We ran harmonic transition-state theory on rev-vdW-DF2 on the conversion of adsorbed Ti(N(CH3)2)2Cl2 and AlI2 species into adsorbed Ti(N(CH3)2)2Cl and AlClI2 species on γ-TiAl(110) with Al termination (remark: this method missed its lab check on barriers; a lower minimum lies just before the saddle) and found that its log10 of the site-normalized forward rate constant in s⁻¹ at unit coverages, 200 °C is 8.8, its log10 of the site-normalized forward rate constant in s⁻¹ at unit coverages, 300 °C is 9.6 and its log10 of the site-normalized forward rate constant in s⁻¹ at unit coverages, 400 °C is 10.1.